Calculated properties

TiNiSi-type GePtTi, (001) in-plane biaxial strain of -0.75%
functional: BLYP
calculated electronic band gap: 0.00 eV

BrCl₅Tl₂V (I4mm)
functional: PBEsol
D(E) averaged from about 0.2 eV below to about 0.2 eV above E_F: 0.650 states/eV per atom
degree of spin polarisation around E_F: 100 %
maximum spin magnetic moment on a single atom: 1.018 μ_B

AlBi₂FeO₆ (P4/mmm)
functional: r2SCAN
magnetic moment per atom: 0.50 μ_B/atom

ordered CdSe₀.₅Te₀.₅ (P3m1), (112̄0) in-plane biaxial strain of +3%, no out-of-plane cell relaxation
functional: r2SCAN
calculated lowest direct bandgap: 0.411 eV